Computed values

With DFT (PBEsol), we obtain for the point defect Bi$_{\mathrm{W}}$ in a sheet of WSe$_{2}$ (tungsten diselenide) (1 in 12) a workfunction of 4.9 eV.

Calculations on the (11$\bar{2}$0) facet of trigonal HgSnNP (space group P3m1) (5.9 Å film) with DFT (PBEsol) yield a workfunction of 4.7 eV.

With DFT (PBE), we obtain for the (10-10) surface of Zr2CO (space group R-3m) (5.7 Å film) a workfunction of 3.8 eV.

With r2SCAN+rVV10, we obtain for the (110) facet of cubic NiMg (space group Pm$\bar{3}$m) (6.4 Å film) a workfunction of 4.2 eV.

With r2SCAN meta-GGA, we obtain for the (001) surface of PtGa (space group P213) (7.5 Å film) a workfunction of 4.7 eV.

With DFT (PBEsol), we obtain for the (110) facet of cubic Li$_{2}$AgIn (space group F$\bar{4}$3m) (6.9 Å film) a workfunction of 3.8 eV.

With r2SCAN meta-GGA, we obtain for a 2D slab of BC$_{15}$ (far pair) a workfunction of 5.2 eV.

Calculations on the (100) facet of tetragonal Ni$_{3}$Fe (space group I4/mmm) (3.5 Å film) with DFT-LDA yield a workfunction of 4.7 eV.

Calculations on the (11$\bar{2}$0) facet of trigonal W$_{2}$Ag (space group P$\bar{3}$m1) (4.6 Å film) with DFT (PBE) yield a workfunction of 4.9 eV.

With DFT (PBE), we obtain for a (110) film of VCoSi (about 12 Å thick (on the ordered crystal's own axes), with Ga for the outermost Si) a workfunction of 4.5 eV.

With DFT-LDA, we obtain for the (11-20) surface of SrAgAs (space group P63/mmc) (6.7 Å film) a workfunction of 4.3 eV.

Calculations on the (001) facet of monoclinic Ni$_{3}$Sn$_{2}$Sb$_{2}$ (space group C2/m) (15.6 Å film) with DFT (PBE) yield a workfunction of 4.4 eV.